Computed values

[DFT (PBEsol)] NiAgGe2 (nickel silver germanide) [P21/m]: average distance from the Ge site to its 12 nearest neighbors = 2.804 angstrom